* Cd4Te3Se (space group Amm2): DFT (PBEsol) atomic volume 34 Å3/atom
* Cd3MgS2Se2 (space group Pm, no. 6): DFT-LDA CBM effective mass 0.10 mₑ
* Hf-Sc-Co compound HfSc3Co2 (space group Fmm2, no. 42): DFT (PBEsol) average DOS within approximately ±0.4 eV of the Fermi level 1.148 states/eV per atom, highest Gamma-point phonon wavenumber of the calculated cell 247.8 cm⁻¹, Sc2Co–Hf2Co mixing energy (I4/mcm endmembers as reference) 18.49 meV/atom
* AlBP2 (space group R3m, no. 160), +1% uniaxial deformation along [0001]: DFT (PBEsol) elastic strain energy 1.260 meV/atom, σ (uniaxial, tension positive) 2.569 GPa
* Ga4N3As (space group P3m1, no. 156), -3% uniaxial deformation along [1-100]: r2SCAN meta-GGA atomic volume 14 Å3/atom
* BiPb2SbSe5 (space group Cm, no. 8): MS-B86bl atomic volume 31 Å3/atom
* Sc2Ni2Si (space group Immm): DFT (PBEsol) (remark: without LO-TO splitting) highest-frequency Γ mode without LO–TO splitting 391 cm⁻¹
* Zn5S4Te (space group R3m, no. 160): r2SCAN meta-GGA lattice constant a 3.913 Å, unit-cell edge length c 48.07 Å, mass per unit volume 4.553 g/cm3, mean nearest-neighbor separation 2.357 Å
* palladium platinum germanide (PdPtGe2) (space group Pmn2_1, no. 31): PET-MAD-S 1.6 (machine-learned potential) atomic volume 16 Å3/atom
* SnGe12Si3 (space group P3m1, no. 156), +3% equibiaxial strain in (0001): r2SCAN meta-GGA lowest zone-center optical phonon frequency (negative if imaginary) 33.77 cm⁻¹
* W4SSe7 (space group P3m1): rVV10 mass per unit volume 8.671 g/cm3, mean nearest-neighbor separation 2.568 Å, lattice constant a 3.339 Å, unit-cell edge length c 26.18 Å, mean bond length between the W site and its 6 nearest neighbours 2.574 Å
* Hg8S6TeSe (space group Pm, no. 6): PBEsol+D3(BJ) (remark: doubtful: it includes the strain energy of another functional's geometry) E_f -0.2 eV per atom